Crystal & Space group & Method & Remark & Magnetization M [μB/atom] \\
\hline
tetragonal F4 Ga1 Tl1 & #140 & r2SCAN & - & 0.00 \\
Al20AsN19 & Pm & r2SCAN & - & 0.00 \\
KPt2In2 & I4/mmm & r2SCAN+rVV10 & - & 0.00 \\
ScHf2Pb2N2 & P-3m1 & r2SCAN & - & 0.00 \\
hexagonal C1 P2 V2 & #194 & PBEsol & - & 0.00 \\
CaFe2Al8Si2 & Cmcm & r2SCAN & - & 0.00 \\
monoclinic Li1 O2 Rb1 & #11 & r2SCAN & - & 0.00 \\
Mg2MnN2 & C2/m & r2SCAN+rVV10 & - & 0.00 \\
monoclinic Na1 O3 Te1 & #14 & r2SCAN+rVV10 & - & 0.00 \\
AlSn3SbI8Cl4 & P-3 & r2SCAN & - & 0.00 \\
trigonal N10 O1 Zr10 & #156 & r2SCAN & - & 0.00 \\
SrCa2SiO5 & I4/mcm & PBEsol & - & 0.00 \\
hexagonal Be1 C1 N1 Re1 & #186 & r2SCAN & - & 0.00 \\
rhombohedral C6 Ge2 Nb7 & #166 & r2SCAN & - & 0.00 \\
monoclinic Co3 Fe1 Nb1 Te4 & #8 & r2SCAN & - & 0.00 \\
orthorhombic Al3 O6 Sc1 & #33 & PBE0 & - & 0.00 \\
orthorhombic Ba3 Ir4 K8 O16 Pb1 & #42 & r2SCAN & - & 0.00 \\
triclinic Ba7 Bi7 O18 & #2 & r2SCAN+U & - & 0.00 \\
orthorhombic Al15 Co12 Li8 Na1 & #65 & r2SCAN & the magnetic order is undecided & 0.00 \\
monoclinic Ca1 Ni8 Zn14 & #12 & r2SCAN & - & 0.00 \\
tetragonal Be3 N4 Te1 & #121 & r2SCAN & - & 0.00 \\
tetragonal Ni1 Pb15 S32 & #79 & HSEsol & - & 0.00 \\
LaNi4Rh & Cmmm & r2SCAN & - & 0.37 \\
rhombohedral Hf1 In4 S6 Se2 & #160 & r2SCAN+rVV10 & - & 0.00 \\